{"compound": "Zr2Ni3Ir", "space_group": "R-3m", "method": "r2SCAN", "volumetric mass density [g/cm3]": 10.49, "⟨d_NN⟩ [Å]": 2.605, "cell parameter a [Å]": 4.891, "lattice constant c [Å]": 12.62, "Ni–neighbour distance averaged over the 6 closest atoms [Å]": 2.475, "Ir–neighbour distance averaged over the 6 closest atoms [Å]": 2.533}
{"compound": "YMoW3Cu3O12", "space_group": "R-3", "method": "r2SCAN", "volumetric mass density [g/cm3]": 8.488, "⟨d_NN⟩ [Å]": 2.010, "cell parameter a [Å]": 10.62, "lattice constant c [Å]": 6.720, "W–neighbour distance averaged over the 6 closest atoms [Å]": 1.971, "Mo–neighbour distance averaged over the 6 closest atoms [Å]": 2.066}
{"compound": "Hf2ZrPt2Se10", "space_group": "#8", "method": "HSE06+D3", "volumetric mass density [g/cm3]": 7.370, "⟨d_NN⟩ [Å]": 2.573, "cell parameter a [Å]": 14.19, "b-axis length [Å]": 3.720, "lattice constant c [Å]": 13.90, "lattice parameter β (conventional cell) [°]": 90.11}
{"compound": "Ti2W2Ru6CoNi5", "space_group": "#121", "method": "r2SCAN", "volumetric mass density [g/cm3]": 11.51, "⟨d_NN⟩ [Å]": 2.587, "cell parameter a [Å]": 5.248, "lattice constant c [Å]": 14.90, "Co–neighbour distance averaged over the 12 closest atoms [Å]": 2.592, "Ni–neighbour distance averaged over the 12 closest atoms [Å]": 2.622}
{"compound": "Al3Ga3N2P3As", "space_group": "#8", "method": "r2SCAN", "volumetric mass density [g/cm3]": 3.948, "⟨d_NN⟩ [Å]": 2.125, "cell parameter a [Å]": 6.247, "b-axis length [Å]": 10.95, "lattice constant c [Å]": 6.313, "lattice parameter β (conventional cell) [°]": 108.8}
{"compound": "Co3Rh5Zn4B4", "space_group": "#1", "method": "r2SCAN", "volumetric mass density [g/cm3]": 9.272, "⟨d_NN⟩ [Å]": 2.162, "cell parameter a [Å]": 5.669, "b-axis length [Å]": 5.867, "lattice constant c [Å]": 6.211, "Rh–neighbour distance averaged over the 3 closest atoms [Å]": 2.130}
{"compound": "HfTiV2Mo8", "space_group": "#25", "method": "r2SCAN", "volumetric mass density [g/cm3]": 9.057, "⟨d_NN⟩ [Å]": 2.734, "cell parameter a [Å]": 5.218, "b-axis length [Å]": 5.226, "lattice constant c [Å]": 7.368, "V–neighbour distance averaged over the 16 closest atoms [Å]": 3.084}
{"compound": "Ba3As2Sb", "space_group": "P-62m", "method": "r2SCAN", "volumetric mass density [g/cm3]": 4.866, "⟨d_NN⟩ [Å]": 3.036, "cell parameter a [Å]": 8.972, "lattice constant c [Å]": 6.693, "mean shortest distance from Sb to any other atom [Å]": 2.828}